Computed values

BaSiSr in Pnma, #62, (1 0 0) slab, slab thickness = 8.4 Å / SG4 / valence band maximum below the vacuum level: 1.83 eV
Pd2Pt8Rh in C2/m, #12, (0 0 1) slab, slab thickness = 17.8 Å / HSE06 hybrid DFT / theoretical band gap: 0.00 eV
MoNb in P4/nmm, #129, (1 0 0) slab, slab thickness = 9.0 Å / WC (remark: doubtful) / near-Fermi-level density of states (DOS, window half-width ≈ 0.2 eV): 0.918 states/eV per atom
ordered Rb0.25K0.75CO in Amm2, #38 / SCAN (remark: doubtful: it includes the strain energy of another functional's geometry) / mixing enthalpy with respect to I4/mmm KCO and I4/mmm RbCO: 6.130 meV atom⁻¹
AtLaO, 2D slab / LAK / E_vac − E_CBM: 2.52 eV
B2Ba3Pt7 in C2/m, #12 / EV93 / near-Fermi-level density of states (DOS, window half-width ≈ 0.4 eV): 0.282 states/eV per atom
Zr5S2 in P-1, neutral Zr vacancy (3-fold site), 28-atom cell / DFT (PBEsol) / near-Fermi-level density of states (DOS, window half-width ≈ 0.4 eV): 0.778 states/eV per atom
PrC3O6H3 in R3m, #160, P_O (3-fold site), 1 in every 12 substituted / DFT (PBEsol) / a-axis length: 11.12 angstrom / unit cell dimension c: 4.117 angstrom / mean distance between the dopant and the closest atom: 1.692 angstrom / ΔV_atom/V_atom: 6.082 %
CdHg2S3 in Cc, #9, Br_S (site 3 of 3), 1 in every 18 substituted / DFT (PBEsol) / ΔE_sub: -0.08 eV
Si8Se3S in Cm / r2SCAN+rVV10 (remark: doubtful: the gap is so narrow that the bands may be crossed or inverted) / theoretical band gap: 0.08 eV
AlInS3 in Cmc21, #36, 2D slab, 2-layer slab / TM / valence band maximum below the vacuum level: 6.93 eV
CdCu2GeSSe3 in P1, #1, Hg_Cd, 1 in every 5 substituted / DFT-LDA (remark: doubtful: it includes the strain energy of another functional's geometry) / ΔE_sub: 0.65 eV
Al5Ba5In in P-6m2, #187 / r2SCAN+SOC / near-Fermi-level density of states (DOS, window half-width ≈ 0.4 eV): 0.615 states/eV per atom
LiNi2P2 in I4/mmm, #139, V_P (q = 0), 25-atom host supercell / r2SCAN meta-GGA / average outward displacement of the defect's nearest neighbors: 0.048 angstrom / maximum change in position of a host atom: 0.135 angstrom
Pt2Ru3W3 in Pmmm, #47, V_Pt (q = 0), 32-atom host supercell / r2SCAN meta-GGA / near-Fermi-level density of states (DOS, window half-width ≈ 0.4 eV): 0.650 states/eV per atom
HSbSr in P1, #1 / HSE06 hybrid DFT (remark: doubtful) / theoretical band gap: 0.32 eV
CoGe2Ni in Pmn21, #31, (0 1 0) slab, slab thickness = 5.3 Å / AM05 (remark: doubtful: it includes the strain energy of another functional's geometry) / γ_surf: 2.41 J/m2
ordered PdGe0.5Si0.5 in P4mm, #99 / PET-MAD-S 1.6 (machine-learned potential) / elastic stiffness coefficient c44: 49.46 GPa / ν_VRH: 0.341
As2CoMo in P63/mmc, #194, (10-10) slab, slab thickness = 5.9 Å / r2SCAN+rVV10 (remark: doubtful: it includes the strain energy of another functional's geometry) / γ_surf: 1.94 J/m2
Ni3Sn2Sb2 in P1 / r2SCAN meta-GGA / near-Fermi-level density of states (DOS, window half-width ≈ 0.4 eV): 0.406 states/eV per atom
In2Pd2RhSnY3 in Cm, #8, V_Y (q = 0) (site 2 of 2), 27-atom simulation cell, with respect to the elemental phases / r2SCAN meta-GGA / energy of formation: 3.40 eV
Cr5Fe3 in Cmmm, (010) surface, 7.9 Å film / r2SCAN meta-GGA (remark: doubtful: the cells may be in different spin or electronic states, so their differences needn't come from the stated change) / magnetic moment per atom: 0.99 μB/atom
CTaZr in C2/m, #12, (1 1 0) slab, slab thickness = 12.1 Å / r2SCAN meta-GGA / γ_surf: 2.84 J/m2
Al5Zn in P2/m, #10 / DFT (PBEsol) / cell volume per atom: 15.9 Å³/atom